Computed values

compound & space group & case & method & remark & result \\
\hline
Ge2TeS3 & C2 & - & AM05 & - & median energy of the optical transitions 4.583 eV \\
Ca$_2$Ga$_2$O$_5$ & Ima2 & +2.4% uniaxial strain along [010] & PBEsol & - & median energy of the optical transitions 8.590 eV; energy relative to the unstrained cell 3.505 meV/atom; uniaxial stress, positive in tension 4.070 GPa \\
Xe & Im-3m & at 1.5 GPa & LDA & - & median energy of the optical transitions 9.388 eV \\
SrW$_2$S$_6$ & C2/m & - & r²SCAN-L & - & median energy of the optical transitions 2.951 eV \\
NaScTe$_2$ & R$\bar{3}$m & - & GAM & - & median energy of the optical transitions 3.196 eV \\
H$_4$GeNBr$_3$ & R3 & on the lattice of H4GeNCl3 & OFR2 & - & median energy of the optical transitions 5.460 eV \\
calcite-type GaBO$_3$ & - & on the lattice of IrBO3 & PBEsol & - & median energy of the optical transitions 10.05 eV \\
SnZnSi2O6 & R3 & - & r²SCAN+rVV10 & - & median energy of the optical transitions 8.778 eV \\
4H-SnS$_2$ & P6$_3$mc & at 6 GPa & TASK & - & median energy of the optical transitions 6.655 eV \\
Na$_3$ScF$_6$ & Fm$\bar{3}$m & - & HSE06+BSE & - & median energy of the optical transitions 9.422 eV \\
Al3GaN4 & Pm-3m & - & TASK & - & median energy of the optical transitions 10.99 eV \\
AuRhO$_2$ & R$\bar{3}$m & - & PBEsol & doubtful: two programs disagree under PBEsol & median energy of the optical transitions 2.659 eV \\
LaTaN2O & Fmmm & started as Fmmm & HLE17 & - & median energy of the optical transitions 3.268 eV \\
BaZrTiO$_5$ & C2/c & - & PBEsol & - & median energy of the optical transitions 7.406 eV \\
CdMg$_3$S$_4$ & Pmm2 & - & HLE17 & - & median energy of the optical transitions 7.932 eV \\
Li$_7$TaO$_6$ & R3 & +0.75% shear strain between [0001] and [11-20] & r2SCAN & - & median energy of the optical transitions 9.727 eV; energy relative to the unstrained cell 0.154 meV/atom; shear stress 0.601 GPa \\